First-principles data

Within LAK on r2SCAN geometries, an In atom (bonded to 6 O; 2.43 Å from the defect) at interstitial H (charge -1; as a hydroxyl; nearest metals In at 2.4 Å, Zn at 2.6 Å, In at 2.8 Å, In at 2.8 Å and In at 3.1 Å) in amorphous 4:1:1 indium-gallium-zinc oxide (remark: such values missed their lab check, which had only other elements; a learned potential made the glass; metals trap two of the electrons, and in HSE06 such forms are almost never as stable as charge +1; includes a lasting rearrangement of the glass) is found to have a quadrupole coupling C_Q of ¹¹⁵In of -178 MHz.
Within ωB97M-V/C-PCM//B3LYP-D4, Si–N bond cleavage by HF2⁻ at Si(NH2)2-NH in the Si(NH2)2NH(SiH2NH) ring (silicon nitride cluster model) in aqueous solution (explicit solvation by 3 further H2O, 1 mol dm⁻³ etchant, by an associative mechanism) (remark: this method missed its lab check) is found to have a Gibbs energy of the reactant complex relative to the separated reactants (25 °C) of 45.6 kJ/mol, a Gibbs energy of the first transition state relative to the separated reactants (Si-F forms, 25 °C) of 53.3 kJ/mol, a Gibbs energy of the first intermediate relative to the separated reactants (adduct, 25 °C) of -18.6 kJ/mol, a Gibbs energy of the second intermediate relative to the separated reactants (adduct, 25 °C) of -38.6 kJ/mol and a Gibbs energy of the product complex relative to the separated reactants (25 °C) of -101.2 kJ/mol.